First-principles data

Within DFT-HSE06, Mo$_6$GaSi in Pm$\bar{3}$ is found to have a cell volume per atom of 14.6 Å³ per atom. LaPdSn$_2$Si in I4mm was studied in r2SCAN+rVV10+SOC, where its electronic density of states near the Fermi level (within about 0.2 eV) equals 0.246 states/eV per atom. Within DFT (LDA), Ni4SnSiO8 in F-43m (remark: doubtful: it includes the strain energy of another functional's geometry) is found to have a formation enthalpy of -1.41 eV/atom. Within LC-ωPBE, YLu3C2F4 in Cm is found to have a computed E$_g$ (direct) of 6.606 eV.